Calculated properties

Within PBEsol on rescaled r²SCAN geometries, cleavage through a sheet of interstitial B in the (100) plane of TiN (space group Fm-3m) (2.79 B per nm² or 1 per 4 primitive cells of the plane, neutral cell, cut between atomic planes 2.12 Å apart, with Ti and N outermost on both sides) (remark: not checked against measurements; may be of another magnetic state) is found to have a change in the relaxed work of separation per B atom (its segregation energy from the crystal to the new surface, negative if it embrittles) of -2.77 eV, a relative change in the relaxed work of separation (from the pure crystal's) of -42.1 % and a relaxed work of separation (both faces together) of 1.724 J/m².
The band of the Ir-C stretch of CH3 bonded to Al and Ir (one mode per cell) at the reacting site before the step Cl* + AlMe2* → AlMe2Cl (earlier: AlMe2Cl monomer dissociates at its bond to Cl) on pristine Ir(111) (1.0 nm² per periodic cell) was studied in rev-vdW-DF2 (remark: not checked against measurements), where its infrared intensity (per cell, field normal to the surface) equals 0.4 km/mol.
Within HSE06 on r²SCAN geometries, a Zn atom (bonded to 3 O; to 4 O without the defect; 1.58 Å from the defect) at an O vacancy (charge 0; the missing O was bonded to 2 Ga and 2 Zn; nearest metals Ga at 1.5 Å, Zn at 1.6 Å, Zn at 2.3 Å, Ga at 2.7 Å and Ga at 3.5 Å) in non-crystalline In–Ga–Zn oxide with [In]:[Ga]:[Zn] = 1:3:6 (remark: such values missed their lab check; a learned potential made the glass) is found to have a quadrupole coupling C_Q of ⁶⁷Zn of 22.6 MHz.
the reaction TiF4* → TiF3* + F* on Si-terminated C54-TiSi2(111) precovered with 17.6 H per nm² (1.36 nm² cell) was studied in rev-vdW-DF2 (remark: this method missed its lab check on clean surfaces' barriers; the layer has a lower arrangement that the search missed; the surface itself rearranges; the layer rearranges into a higher form than its reference, and a lower one may exist; the search may have missed a lower arrangement of the layer; may include a further rebuilding of the surface), where its energy of the transition state relative to the gas-phase reactant equals 0.67 eV and its energy of the transition state less that on the clean surface, both relative to the gas equals 0.72 eV.
A Pt-on-Ta substitution in B-tantalum pentoxide (space group #15) was studied in hybrid DFT (HSE06), where its distance from the Pt atom to its nearest neighbour, O (charge -5) equals 1.95 Å and its displacement of the Pt atom from the lattice site (charge -5) equals 1.19 Å.
Ge-Ge bond cleavage in Ge(GeH<sub>3</sub>)(OH)<sub>2</sub>-GeH<sub>3</sub> (a cluster model of germanium) by OH⁻ in aqueous solution (extra explicit waters: 2, etchant: 1 M, mechanism: associative) was studied in r²SCAN-D4/SMD//B3LYP-D4 (remark: this method missed its lab check; ωB97M-V's barriers for Ge and SiGe are far above those from measured etch rates), where its Gibbs energy barrier at 25 °C (largest rise from the reactants or any minimum reached first) equals 51.8 kJ/mol and its log10 of the Eyring rate per bond in s⁻¹ (25 °C, 1 mol/L of etchant) equals 3.7.
A Zn atom (bonded to 4 O at 1.90 to 2.03 Å) in non-crystalline In–Ga–Zn oxide with [In]:[Ga]:[Zn] = 3:2:1 (defect-free quenched configuration #8) was studied in HSE06 on r²SCAN geometries (remark: such values missed their lab check; a learned potential made the glass), where its quadrupole coupling C_Q of ⁶⁷Zn equals -23.5 MHz.
Within DFT (r2SCAN), Ar bound to the Ni vacancy in orthorhombic dinickel silicide (space group #62) (energetically preferred Ni site, 10 Ni and 6 Si in the coordination shell of Ar) is found to have a vibrational energy ħω of Ar in the fixed host (lowest of three modes) of 24 meV, a vibrational energy ħω of Ar in the fixed host (middle of three modes) of 28 meV and a vibrational energy ħω of Ar in the fixed host (highest of three modes) of 29 meV.
subsurface interstitial S under the Pd(111) surface (1.7 S atoms/nm², most stable site up to 2.15 Å deep) was studied in rev-vdW-DF2 (remark: a host atom moved far off its site), where its largest displacement of a host atom equals 1.39 Å and its strain energy of the host lattice equals 1.77 eV.
An O atom (bonded to 1 Ga and 3 Zn at 1.82 to 2.07 Å) in non-crystalline In–Ga–Zn oxide with [In]:[Ga]:[Zn] = 1:1:2 (defect-free quenched configuration #7) was studied in DFT (r2SCAN) (remark: such values missed their lab check; a learned potential made the glass), where its quadrupole coupling C_Q of ¹⁷O equals -2.51 MHz and its field-gradient asymmetry η equals 0.25.
Within HISS, near-interfacial V_O (F added) in Si<sub>4</sub>O<sub>5</sub>N<sub>2</sub>/Si(001) (1.5 Å deep in a-Si<sub>4</sub>O<sub>5</sub>N<sub>2</sub>, measured from interface 1) (remark: one site in one model; shallow levels aren't counted; the passivant doesn't stay bonded at the defect) is found to have a stable charge with the Fermi level at the VBM of Si of 1 e and a stable charge with the Fermi level at the CBM of Si of -1 e.
An O atom (neighbours Ga at 1.93 Å (which has 3 O), In at 2.06 Å (5 O), In at 2.08 Å (4 O); 2.99 Å from the defect) at an O vacancy (charge 0; the missing O was bonded to 1 In, 1 Ga and 1 Zn; nearest metals Ga at 1.7 Å, Zn at 1.8 Å, Zn at 2.6 Å, In at 2.9 Å and Ga at 3.7 Å) in non-crystalline In–Ga–Zn oxide with [In]:[Ga]:[Zn] = 2:1:2 was studied in r²SCAN with a full core hole (remark: such values missed their lab check; a learned potential made the glass), where its shift of the onset of the O K-edge absorption (relative to the same atom without the defect) equals -0.86 eV and its shift of the centroid of the O K-edge absorption (relative to the same atom without the defect) equals 0.03 eV.
Within DD-r²SCAN, a C-on-O substitution paired with a Hf-on-Si substitution in α-quartz silica (space group #154) (most stable geometry for each charge state) (remark: depends on the cell's size; the pair may not be bound; its two charges lie on unlike sites or axes; not checked against measurements) is found to have a transition level above valence band (+1/0) of 4.53 eV, a pressure coefficient of the transition level's height above the valence band (+1/0) of 113 meV/GPa and a pressure coefficient of the transition level's depth below the conduction band (+1/0) of 16 meV/GPa.
Within r²SCAN on r²SCAN+rVV10 geometries, W substituting for Ti at the head-to-tail 90° (101) domain wall in tetragonal PbTiO<sub>3</sub> (q = +2, defect site (0.5, 0.5, 0.5) in the nonpolar parent cell, 89 Å² of wall per defect) (remark: not checked against measurements; a lower bound) is found to have a barrier for the same area of wall without the defect of 0.047 eV.
a free-standing Hf<sub>0.5</sub>Zr<sub>0.5</sub>O<sub>2</sub> slab (parent phase: tetragonal P42/nmc, orientation: (112), cation layers: 8) (indexing cell: 3.6 × 3.6 × 5.2 Å, cation order: alternating Hf/Zr planes, H<sub>2</sub>O coverage: 2 per 37 Å² cell on each face) was studied in LDA on r²SCAN+rVV10 geometries (remark: the same calculation in r2SCAN+rVV10 missed its lab check; it may have no barrier to the lower form; only metastable), where its surface energy (mean of both faces, relative to the crystal and free H2O at 0 K) equals 0.12 J/m².
An ordered monolayer of the carboxylic acid C8H8O2 (R-COOH → RCOO* + ½ H2, R = benzyl) on bare NiAl(110) (4.33 molecules per nm², 2 per cell) was studied in BEEF-vdW on rev-vdW-DF2 geometries (remark: not checked against measurements), where its reaction energy per molecule (from the uncoated surface and the gas, negative if favourable) equals -1.57 eV and its work function of the uncoated surface equals 4.89 eV.
Within DFT (r2SCAN), Ge<sub>i</sub> diffusion in cubic scandium oxide (path: the lowest for long-range travel, charge 0) (remark: not checked against measurements) is found to have a lowest principal value of the saddle's elastic dipole less the ground state's orientation average (positive if it expands the crystal) of -3.6 eV, a middle principal value of the saddle's elastic dipole less the ground state's orientation average (positive if it expands the crystal) of 6.8 eV and a highest principal value of the saddle's elastic dipole less the ground state's orientation average (positive if it expands the crystal) of 13.9 eV.
a free pair of neutral rhenium and osmium atoms (lowest electronic state found, interaction energy divided by the bare nuclear Coulomb repulsion) was studied in scalar-relativistic r²SCAN (remark: not checked against measurements), where its screening function (0.45 Å apart) equals 0.0412, its screening function (0.5 Å apart) equals 0.0322, its screening function (0.6 Å apart) equals 0.0195, its screening function (0.7 Å apart) equals 0.0123, its screening function (0.8 Å apart) equals 0.00801 and its screening function (0.9 Å apart) equals 0.00525.
A Ga-on-Zn antisite defect paired with a native O interstitial in monoclinic IGZO (space group #10) (ordered-cation model, N↑ − N↓ equivalent to 0 μB at q = +1 and 1 μB at q = 0, q = +1 not in its lowest-energy configuration but a metastable one) was studied in hybrid DFT (HSE06) (remark: a lower electronic state was found; one charge is never the lowest (negative U); the pair isn't bound at some charges; one vibration describes it poorly; such values missed their lab check), where its Huang Rhys factor (charge +1, from the geometry of charge 0) equals 78, its effective phonon energy (charge +1, along the +1/0 configuration coordinate) equals 34 meV and its effective phonon energy (charge 0, along the +1/0 configuration coordinate) equals 32 meV.
aqueous-phase H<sub>2</sub>SO<sub>5</sub> oxidation of the Ge-H bond in the GeH<sub>2</sub>(GeH<sub>3</sub>)-H cluster model of Ge (3 extra waters included explicitly, relative to the preassociated etchant at 1 M, single-step oxidation path) was studied in ωB97M-V/SMD//B3LYP-D4 (remark: this method missed its lab check), where its electronic energy of the reactant complex relative to the separated reactants equals -12.6 kJ/mol and its electronic energy of the product complex relative to the separated reactants equals -427.3 kJ/mol.
an antiparallel two-layer stack whose upper MgCl<sub>2</sub> layer glides over the lower HfS<sub>2</sub> layer from AbC AcB to AbC BaC stacking order (site order bottom to top, uppercase = anion, coherently strained layers) was studied in optB86b-vdW (remark: not checked against measurements), where its lattice constant equals 3.617 Å, its change in the electrostatic potential step (vacuum above minus below) equals -15.9 mV, its switchable 2D polarization (half the magnitude of the change in the vertical dipole per area) equals 0.070 pC/m and its peak interlayer shear stress (out of AbC AcB stacking) equals 280 MPa.
a single Pt adatom supported on a MoSe<sub>2</sub> monolayer sheet (unreacted with the surface) was studied in r²SCAN+rVV10 (remark: this method missed its lab check), where its binding energy against the free atom (positive if bound) equals 2.97 eV.
Within r²SCAN ΔSCF on r²SCAN+rVV10 geometries, a surface Ru atom (bonded to 9 Ru, and to 2 C and Mo of the adsorbate; 0.1 Å above the adsorbate-free surface's top heavy atom) beside intact adsorbed Mo(C6H6)2 on bare Ru(0001) surface (coverage = 0.99/nm2) (remark: its lab check passed, but had no case like this; partly dissociated, with a bond stretched by over 18%; at best metastable, as a reacted form is lower) is found to have a core-level Ru 3d5/2 binding energy (from the Fermi level, calibrated to one measured line) of 279.77 eV, a core-level Ru 3d5/2 binding-energy shift (relative to the substrate's own line) of -0.23 eV, an initial-state part of the Ru 3d5/2 shift (relative to the substrate's own line) of -0.19 eV and a final-state (screening) part of the Ru 3d5/2 shift (relative to the substrate's own line) of -0.04 eV.
A B-on-Si substitution paired with a Cl-on-C substitution in 4H-silicon carbide (4H polytype, charge -1, spin 1/2, on the hexagonal site of C and the quasi-cubic site of Si, about C1 symmetry, nucleus: Si with 3 C at 1.83 to 1.84 Å and 1 Cl at 2.44 Å, with the most spin) was studied in hybrid DFT (HSE06), where its net spin on the atom (in its Voronoi cell) equals 0.306 electrons, its net s spin on the atom (in its PAW sphere) equals 0.014 electrons, its net p spin on the atom (in its PAW sphere) equals 0.120 electrons and its net d spin on the atom (in its PAW sphere) equals 0.018 electrons.
an O dangling bond (backed by one Ge) with Cl in place of the O near the interface of GeO2 on Ge(001) (5.0 Å into the amorphous GeO2 from interface 2) was studied in hybrid DFT (HSE06) (remark: one site in one model; not checked against measurements), where its passivation reaction energy (negative if exothermic) exchanging atoms with Cl2 molecules and O2 molecules (Fermi level at mid-gap of Ge) equals -1.17 eV.
Randomly distributed Co_Al substitutional defects in cubic aluminum (space group #225) (2.9 per 100 host sites, ferromagnetic initial configuration, static lattice, directionally averaged) was studied in PBEsol + Kubo-Greenwood, where its residual resistivity of one spin channel alone (spin parallel to the starting moments) equals 19 μΩ cm and its residual resistivity of one spin channel alone (spin antiparallel to the starting moments) equals 19 μΩ cm.
Within HSE06-D3(BJ)//r²SCAN+rVV10, a neutral Y atom on Al's site in clean AlN(000-1)-2×2 with Al adatoms (1.00 nm² cell) (remark: r2SCAN+rVV10 missed its lab check) is found to have a segregation energy from the sixth atomic layer to an adatom's place (negative if favourable) of -3.01 eV, a segregation energy from the sixth atomic layer to the second atomic layer (negative if favourable) of -2.47 eV and a segregation energy from the sixth atomic layer to the fourth atomic layer (negative if favourable) of -0.02 eV.
Cleavage through a sheet of P on N sites in the (10-10) plane of TaN (space group P-6m2) (WC-type structure, 2.95 P per nm² or 1 per 4 primitive cells of the plane, neutral cell, cut between atomic planes 1.70 Å apart, with N outermost on one side and Ta on the other) was studied in DFT (r2SCAN) (remark: r2SCAN probably overstates the clean faces' magnetism; the guest affects this cut only indirectly), where its traction (at a rigid opening of 2.2 Å) equals 2.35 GPa.
Within DFT (r2SCAN), InAlP<sub>2</sub> in the P-4m2 structure with 6.25% substitution of In by C (6.8×10²⁰ cm⁻³) (ordered alloy host, neutral periodic dopants, undoped r2SCAN lattice kept, Wyckoff site symmetry m, no SOC) (remark: not checked against measurements; another form is close in energy, and other methods may prefer it) is found to have a shift on doping of the lowest level into which the valence band edge splits (majority spin) of -0.029 eV, a spectral weight of the lowest level into which the valence band edge splits (majority spin) of 44 %, a shift on doping of the second-lowest level into which the valence band edge splits (majority spin) of 0.082 eV, a spectral weight of the second-lowest level into which the valence band edge splits (majority spin) of 28 %, a shift on doping of the third-lowest level into which the valence band edge splits (majority spin) of 0.411 eV and a spectral weight of the third-lowest level into which the valence band edge splits (majority spin) of 11 %.
An O atom (bonded to 2 Ga and 1 Zn; 3.73 Å from the defect) at an O vacancy (charge 0; the missing O was bonded to 3 Ga; nearest metals Ga at 1.6 Å, Ga at 1.7 Å, Zn at 3.4 Å, Zn at 3.4 Å and Ga at 3.5 Å) in amorphous Ga-Zn-O with Ga:Zn = 2:1 was studied in LAK on r²SCAN geometries (remark: such values missed their lab check; a learned potential made the glass; includes a lasting rearrangement of the glass), where its quadrupole coupling C_Q of ¹⁷O equals 4.33 MHz.
Within hybrid DFT (HSE06), a Cu-on-Zn substitution paired with a Sn-on-Zn substitution in zinc oxide (charge +2, spin 1/2, about C1 symmetry, nucleus: Cu with 4 O at 1.89 to 2.30 Å, part of the defect and with the most spin) (remark: transition-metal guests' couplings missed their lab check; the orbital term is left out, and may be large) is found to have an axial ⁶³Cu hyperfine coupling b (A∥ = a + 2b) of -287 MHz.
The etch step *ReBr3 + *Br → ReBr4(g) (the Re is an adatom, and takes Br from the terrace) on (0001) surface of rhenium carrying 3.8 Br per nm² on the terrace (1.05 nm² slab cell) was studied in r²SCAN+rVV10 (remark: not checked against measurements; a structure isn't fully relaxed; other bonds change too), where its activation barrier equals 0.33 eV.